Q: What does ωB97M-V/SMD//B3LYP-D4 with no outer waters give for the reaction [Fe(H₂O)₆]³⁺ + H₃SiO₄⁻ ⇌ [Fe(H₃SiO₄)(H₂O)₅]²⁺ + H₂O in aqueous solution (ligand, in any protonation state: silicate) (remark: this method missed its lab check; the method's mean absolute error on like measurements is 8.1 log units)?
A: The decadic logarithm of the complexation constant at 25 °C is 23.1 and the ΔrG° at 25 °C is -131.9 kJ mol⁻¹.

Task: estimate the ωB97M-V/SMD//B3LYP-D4 with no outer waters result for the ligand exchange [Co(H₂O)₆]²⁺ + C₄H₄O₆²⁻ ⇄ [Co(C₄H₄O₆)(H₂O)₃]⁰ + 3 H₂O in aqueous medium (ligand, in any protonation state: L-tartrate) (remark: this method missed its lab check; the method's mean absolute error on like measurements is 8.1 log units).
Answer: decadic logarithm of the complexation constant at 25 °C 10.4 and ΔrG° at 25 °C -59.5 kJ mol⁻¹

Task: estimate the r²SCAN-D4/SMD//B3LYP-D4 with 12 explicit outer waters result for the aqueous equilibrium [TeF4(H2O)] + F⁻ ⇌ [TeF5(H2O)]⁻ (remark: the same calculation in ωB97M-V/SMD missed its lab check; the method's mean absolute error on like measurements is 1.9 log units).
Answer: decadic logarithm of the complexation constant at 25 °C 0.4

Q: What does ωB97M-V/SMD//B3LYP-D4 with no outer waters give for the reaction of [Ni(H₂O)₆]²⁺ with CH₂N₅⁻ in water to give [Ni(CH₂N₅)(H₂O)₅]⁺ and H₂O (ligand, in any protonation state: 5-aminotetrazolate) (remark: this method missed its lab check; the method's mean absolute error on like measurements is 8.1 log units)?
A: The decadic logarithm of the complexation constant at 25 °C is 6.4 and the ΔrG° at 25 °C is -36.4 kJ mol⁻¹.

Task: estimate the r²SCAN-D4/SMD//B3LYP-D4 with no outer waters result for the aqueous equilibrium [Mn(HO2)2(H2O)4]⁺ + HO2⁻ ⇌ [Mn(HO2)2(H2O2)(OH)(H2O)2] + H2O (ligand, in any protonation state: peroxide) (remark: the same calculation in ωB97M-V/SMD missed its lab check; the method's mean absolute error on like measurements is 8.8 log units).
Answer: decadic logarithm of the complexation constant at 25 °C 14.2

Task: estimate the LC-ωPBE-D3(BJ)/SMD//B3LYP-D4 with no outer waters result for the solution equilibrium F^- + [TiF(H₂O)₅]^3+ <=> [TiF₂(H₂O)₄]^2+ + H₂O with water as the solvent (remark: the same calculation in ωB97M-V/SMD missed its lab check; the method's mean absolute error on like measurements is 8.8 log units).
Answer: decadic logarithm of the complexation constant at 25 °C 34.9

Q: What does DLPNO-CCSD(T)/CBS//B3LYP-D4 plus ωB97M-V/SMD solvation with no outer waters give for the reaction of [Pb(H₂O)₆]²⁺ with NH₃ in water to give [Pb(NH₃)(H₂O)₅]²⁺ and H₂O (remark: the same calculation in ωB97M-V/SMD missed its lab check; the method's mean absolute error on like measurements is 9.5 log units)?
A: The decadic logarithm of the complexation constant at 25 °C is 3.6.

Task: estimate the PBE0-D3(BJ)/SMD//B3LYP-D4 with no outer waters result for the ligand substitution reaction [Ga(NH₃)₃(H₂O)₃]³⁺ + NH₃ → [Ga(NH₃)₄(H₂O)₂]³⁺ + H₂O in water (remark: the same calculation in ωB97M-V/SMD missed its lab check; the method's mean absolute error on like measurements is 8.8 log units).
Answer: decadic logarithm of the complexation constant at 25 °C 7.2

Task: estimate the ωB97M-V/C-PCM//B3LYP-D4 with no outer waters result for the aqueous equilibrium [Ni(C3H4N2)(H2O)5]²⁺ + C3H4N2 ⇌ [Ni(C3H4N2)2(H2O)4]²⁺ + H2O (ligand, in any protonation state: pyrazole) (remark: the same calculation in ωB97M-V/SMD missed its lab check).
Answer: decadic logarithm of the complexation constant at 25 °C 2.4

Task: estimate the r²SCAN-D4/SMD//B3LYP-D4 with no outer waters result for the reaction of [Ce(C₂H₄NO₂)(H₂O)₇]²⁺ with C₂H₄NO₂⁻ in water to give [Ce(C₂H₄NO₂)₂(H₂O)₅]⁺ and 2 H₂O (ligand, in any protonation state: glycinate) (remark: the same calculation in ωB97M-V/SMD missed its lab check; the method's mean absolute error on like measurements is 8.8 log units; Ce's f orbital was held fixed, which can move it by several kJ/mol).
Answer: decadic logarithm of the complexation constant at 25 °C 7.6

Task: estimate the PBE0-D3(BJ)/SMD//B3LYP-D4 with no outer waters result for the reaction [Au(H₂O)₄]³⁺ + C₅H₇O₂⁻ ⇌ [Au(C₅H₇O₂)(H₂O)₃]²⁺ + H₂O in aqueous solution (ligand, in any protonation state: acetylacetonate) (remark: the same calculation in ωB97M-V/SMD missed its lab check; the method's mean absolute error on like measurements is 8.8 log units; a structure keeps a stray imaginary mode).
Answer: decadic logarithm of the complexation constant at 25 °C 48.7

Task: estimate the PBE0-D3(BJ)/SMD//B3LYP-D4 with 12 explicit outer waters result for the aqueous-phase conversion of [In(H₂O)₆]³⁺ to [In(C₆H₁₂NO₄)(H₂O)₃]²⁺ by uptake of C₆H₁₂NO₄⁻ and loss of 3 H₂O (ligand, in any protonation state: bicinate) (remark: the same calculation in ωB97M-V/SMD missed its lab check; the method's mean absolute error on like measurements is 2.2 log units).
Answer: decadic logarithm of the complexation constant at 25 °C 10.4